Calculated properties

Compound  Symmetry  System  Functional  Remark  Result
single F adatom on monolayer MoSe2  -  -  r2SCAN+rVV10  this method missed its lab check on barriers; the program warned about an electronic state  E_a for hopping along the fast-diffusion direction 0.363 eV
CuInP2Se6 monolayer, CuInP2S6 structure type  -  at +1% biaxial strain, in a form with the mobile ion in the middle plane, moved towards the phosphorus, on the polar form's lattice  DFT (r2SCAN)  not checked against measurements  energy difference from the polar phase 176.47 meV per 10-atom cell
monoclinic HfO2(-111), initially bare, with 6.9 HBr per nm² added  -  recoil ejection of HBr from the surface, one trajectory at 0 K in a 1.31 nm² cell, HBr (no covalent bonds to the surface, Br highest) recoiling as a whole along the outward normal with 0.3131 eV  r2SCAN molecular dynamics  -  potential energy gained by the system at time 61.3 fs 0.06 eV; potential energy gained by the system at time 131.8 fs 0.14 eV; potential energy gained by the system at time 220.3 fs 0.19 eV
amorphous indium-gallium oxide (2:1 In:Ga)  -  O atom (bonded to 2 In and 1 Ga; 2.83 Å from the defect) at an O vacancy (charge 0; the missing O was bonded to 1 In and 2 Ga; nearest metals In at 1.8 Å, Ga at 1.8 Å, Ga at 2.7 Å, Ga at 3.0 Å and In at 3.6 Å)  LAK on r2SCAN geometries  such values missed their lab check; a learned potential made the glass; the structure isn't a minimum in HSE06; it may ionize in a larger cell  ¹⁷O quadrupole coupling constant (C_Q) 4.82 MHz
fluorinated monoclinic HfO2(-111), with 18.3 F per nm²  -  reaction Hf* + F* + HNMe2(g) → Hf(NMe2)* + HF(g) at a top Hf atom (originally bonded to 6 F; already out on the surface, 6.3 Å from its lattice site), in a rebuilt form of the surface, 1.31 nm² cell  HSE06-D3(BJ)//r2SCAN+rVV10  not checked against measurements; includes a rearrangement of the surface; the surface has many rebuilt forms, and lower ones may exist; the surface is metastable, as it has a lower form  energy of reaction for ligand uptake 0.81 eV
4H-CSi  -  defect pair of a C self-interstitial and an interstitial O atom, M_tot = 1 μ_B at q = +1, M_tot = 0 μ_B at q = 0  DFT (r2SCAN)  such values missed their lab check  Franck–Condon energy E_FC in final charge state +1, from the ground-state geometry of initial charge state 0 0.85 eV; Huang–Rhys S of the final charge state +1 after a vertical transition at the geometry of charge state 0 20; effective vibrational energy ħΩ of the charge +1 state along the +1/0 configuration coordinate 39 meV; Franck–Condon energy E_FC in final charge state 0, from the ground-state geometry of initial charge state +1 0.59 eV; Huang–Rhys S of the final charge state 0 after a vertical transition at the geometry of charge state +1 10; effective vibrational energy ħΩ of the charge 0 state along the +1/0 configuration coordinate 52 meV
gas-phase protonolysis transition state [AlH(CH3)2 + (CH3)2NNH2 → AlH(CH3N(CH3)NH)(CH3) + CH4]  -  along the singlet reaction coordinate  ωB97X-D3(BJ)  -  imaginary frequency magnitude 1498 cm⁻¹; internuclear distance R(Al–H) of the additional bond between the two reactant fragments 1.79 angstrom; Al-H MBO (additional reactant–reactant bond) 0.18; overall charge on the first reactant's atoms by Hirshfeld (stockholder) partitioning -0.04 e
EtCp-covered RuAl(110) with Al/Ru termination  -  lateral cell area: 1.77 nm²  r2SCAN+rVV10//rev-vdW-DF2  not checked against measurements; the slab's lower magnetic state isn't used  average formation energy per adsorbed species at 0.6 per square nanometre, relative to CH4 and H2 in the gas phase 5.85 eV; average formation energy per adsorbed species at 1.1 per square nanometre, relative to CH4 and H2 in the gas phase 5.84 eV; average formation energy per adsorbed species at 1.7 per square nanometre, relative to CH4 and H2 in the gas phase 5.85 eV; average formation energy per adsorbed species at 2.3 per square nanometre, relative to CH4 and H2 in the gas phase 5.95 eV; average formation energy per adsorbed species at 2.8 per square nanometre, relative to CH4 and H2 in the gas phase 6.27 eV; average formation energy per adsorbed species at 3.9 per square nanometre, relative to CH4 and H2 in the gas phase 6.66 eV
wurtzite GaN  -  defect pair of a Mn dopant on a Ga site and a Sc dopant on a Ga site, charge +2, spin 1, about Cs symmetry, nucleus: Ga with 4 N at 1.92 to 2.04 Å, 3.18 Å from the atom with the most spin, mean of 2 alike  hybrid DFT (HSE06)  the isotropic part lacks core polarization  ⁶⁹Ga principal hyperfine coupling constant (smallest in magnitude) 22.9 MHz; ⁶⁹Ga A-tensor eigenvalue of intermediate magnitude 23.1 MHz; gallium-69 hyperfine parameter along the principal axis of strongest coupling 28.9 MHz
H interstitial near the amorphous ZrO2/amorphous Al2O3 interface  -  1.4 Å inside a-Al2O3 from interface 2, coordinated by 1 O (q = +1) or 1 Zr (q = -1), E_F = E_V of a-ZrO2, H2 molecule reference  DFT (r2SCAN)  one site in one model; not checked against measurements  E_f (q = -1) 3.98 eV
InN (space group P6_3mc) doped with 4.5×10²⁰ cm⁻³ of C replacing 1.39% of the In atoms  -  q = 0 dopants in a periodic supercell, undoped-host r2SCAN lattice parameters, site symmetry C_s, scalar-relativistic  TASK on r2SCAN geometries  not checked against measurements  E_F − E_CBM 1.138 eV
diamond-cubic Ge  Fd-3m  P–vacancy pair (E center), at the measured lattice, charge 0, spin 1/2, about Cs symmetry, nucleus: Ge with 4 Ge at 2.44 to 2.48 Å, 2.48 Å from the atom with the most spin, mean of 2 alike  r2SCAN on HSE06 geometries  probably depends on the cell's size; sensitive to the k-mesh; rough, as it's sensitive to the k-mesh; the isotropic part lacks core polarization  isotropic hyperfine coupling A_iso of the ⁷³Ge nucleus -7.70 MHz; ⁷³Ge anisotropic hf coupling A_aniso (A∥ = A_iso + 2A_aniso) -2.29 MHz
non-crystalline In–Ga–Zn oxide with [In]:[Ga]:[Zn] = 5:1:6  -  Zn atom (neighbours O at 1.92, 2.00 and 2.01 Å; H at 1.56 Å; nearest metal In at 2.89 Å; 1.56 Å from the defect) at interstitial H (charge -1; as H on metal; nearest metals Zn at 1.6 Å, In at 2.0 Å, Zn at 2.4 Å, Zn at 2.6 Å and Zn at 3.2 Å)  r2SCAN ΔSCF  not checked against measurements; a learned potential made the glass; usually not the lowest form at this charge; includes a lasting rearrangement of the glass; without the cell's charged background, about 0.2 eV higher per unit of positive charge  Zn 2p core-level shift (CLS) from the mean Zn binding energy in the pristine film 0.33 eV
reaction Ti(N(CH3)2)2Cl2* → Ti(CH3NCH2)(N(CH3)2)Cl2* + H* on Al-terminated γ-TiAl(110) precovered with 3.7 CH3CH(CH2)CH3 per nm²  -  lateral cell area: 1.37 nm²  RPBE//rev-vdW-DF2  the barrier may be too high, as the path starts above the reactants' lowest state; the surface itself rearranges; the layer rearranges into a higher form than its reference, and a lower one may exist; may include a further rebuilding of the surface  transition-state energy referenced to the vapour-phase reactant 3.58 eV
O interstitial in low-density amorphous InGaZnO4 (4.75 g/cm³)  -  at a site where it rests at charge 0 as a peroxide ion, with O bonded to Ga at 1.90 Å, In at 2.28 Å, and O bonded to Zn at 2.15 Å, In at 2.25 Å, In at 2.26 Å, Fermi level at the conduction band minimum, against ½O2  HISS  a learned potential made the glass; not checked against measurements, and a related check on crystals missed; a single hole may be bound too weakly; one site in one model; includes a lasting rearrangement of the glass; a lower form of another sort isn't counted  E_f (q = -1) -0.09 eV
bare a-Al2O3  -  surface O atom (bonded to 3 Al; 1.3 Å below the adsorbate-free surface's top heavy atom) beside intact adsorbed PH3, surface coverage 0.90 nm⁻²  r2SCAN+rVV10  one small patch, and a learned potential made the glass  minimum O–Al bond length 1.71 angstrom; largest bond length d(O–Al) 2.04 angstrom